First-principles data

compound; space group; case; functional; remark; result; measured
Ti2Ta2Ga5Sb3; P2; (031) surface; r2SCAN+rVV10; -; surface energy 1.44 J/m²; -
K13Sr6O6; P4/mmm; -; r²SCAN; -; "shear modulus 6 GPa; Young's modulus 15 GPa"; -
TmAgTe2; P-421m; -; r²SCAN; -; formation energy -1.06 eV per atom; -
GeSiAs2; Pm; -; r²SCAN; -; volume 44.0 Å³ per atom; -
ZnGeN2; P-4m2; -; HSEsol; -; "calculated least direct gap 2.62 eV; density 6.25 g/cm³; energy above competing phases 52 meV/atom"; ZnGeN2 (Pna21): band gap = 3.4 eV (photoluminescence)
OsPtP4; P21; (100)-oriented surface; r²SCAN; -; ionization potential 5.22 eV; -
ZrTe2; R-3m; -; r2SCAN+D4; -; net magnetic moment 0.00 μB per atom; -
Hf3TaV3C3Cl8; P3m1; -; r²SCAN; -; bulk modulus 32 GPa; -
LuYGaSbO7; Imma; -; r²SCAN; -; "density 7.23 g/cm³; energy above competing phases 10 meV/atom; cohesive energy 5.87 eV/atom"; -
CuCrS2; P21/m; -; r2SCAN+rVV10; -; bulk modulus 78 GPa; -
Tl3TaS2; P-6m2; -; r2SCAN+rVV10, for the best-conducting or the mean polarisation; above a zero of ε1 at 4.49 eV that is too damped to count; energy of the lowest plasmon for the best-conducting or the mean polarisation 10.53 eV; -
Rh2Si; Pnma; (001) surface; r²SCAN; -; work function 4.65 eV; -
MnFeRh2; P4/mmm; -; r²SCAN; -; net magnetic moment 2.29 μB per atom; -
YAsO3; C2/c; -; r2SCAN+rVV10; -; "density 5.12 g/cm³; energy above competing phases 16 meV/atom; cohesive energy 5.89 eV/atom"; -
realgar (As4S4); P21/c; -; r2SCAN+rVV10; -; "density 3.55 g/cm³; energy above competing phases -11 meV/atom; cohesive energy 3.23 eV/atom"; density = 3.477 g/cm³ (realgar)
LuAlO3; P63/mmc; -; r²SCAN; -; volume 11.3 Å³ per atom; -